Al3NAs2 in #119; HSEsol; calculated band gap 0.97 eV
Co2Ni3Si10 in #139, -3% biaxial strain in the (001) plane; PBEsol; calculated band gap 0.00 eV
FeCoPtNi in Pmmm, +1.6% biaxial strain in the (001) plane, other dimensions held; PBE; calculated band gap 0.00 eV
ordered Ge0.4Si0.6C in #160; r2SCAN; calculated band gap 0.51 eV
WMoSeSTe2 in P3m1; rev-vdW-DF2; calculated band gap 0.26 eV
In2GaAl5N8 in #156, +1.6% biaxial strain in the (0001) plane; HSE06@PBE; calculated band gap 2.07 eV
β-SnS in Cmcm, -1.2% uniaxial strain along [001]; HSE06@PBE; calculated band gap 0.51 eV [measured: unstrained SnS (orthorhombic distorted rocksalt): band gap = 1.1 eV]
CdHgPBr in Pmm2, at 8 GPa; GW (G0W0 from PBE); calculated band gap 2.14 eV
fluorite CeO2; HSEsol; calculated band gap 3.61 eV [measured: band gap = 3.2 eV (cubic)]
Sn4C9Si3 in #156, at 2 GPa; rev-vdW-DF2; calculated band gap 0.00 eV
KNiPS4 in P42/mnm, +3% biaxial strain in the (001) plane; WC; calculated band gap 0.83 eV
Zn2SeTe in P-4m2, -0.5% biaxial strain in the (100) plane; RPBE; calculated band gap 0.92 eV [measured: unstrained ZnSe0.5Te0.5 (alloy, F-43m): band gap = 2.12 eV]